When BHOC(CH₃)(CHC(CH₃)(O))/Rh(100) is calculated with rev-vdW-DF2 (remark: a bond is so stretched that an adsorbate may be little more than its pieces; some starts fell apart, so it may be short-lived), the longest C-C bond length within the adsorbate is 1.52 Å.
When Co(CH3C(O)CC(CH3)O)(acac) adsorbed on Co/Si-terminated CoSi2(110) (acac: acetylacetonate) is calculated with rev-vdW-DF2, the longest C-C bond length within the adsorbate is 1.54 Å, the longest Co-O bond length within the adsorbate is 2.14 Å and the longest C-O bond length within the adsorbate is 1.44 Å.